DFT results

DFT-HSE06 run on wurtzite GaN (P63mc), N on Ga's site, charge +1, spin 1/2, about C3v symmetry, nucleus: Ga with 4 N at 1.91 to 2.04 Å, 2.91 Å from the atom with the most spin, mean of 3 alike finished: ⁶⁹Ga quadrupole coupling constant = 28.1 MHz, η = 0.20, N↑ − N↓ in the atom's Voronoi cell = 0.016 electrons, PAW-sphere s spin population of the atom = 0.004 electrons, spin-up minus spin-down p occupation in the atom's PAW sphere = 0.012 electrons, d-projected spin magnetization within the atom's PAW sphere = 0.003 electrons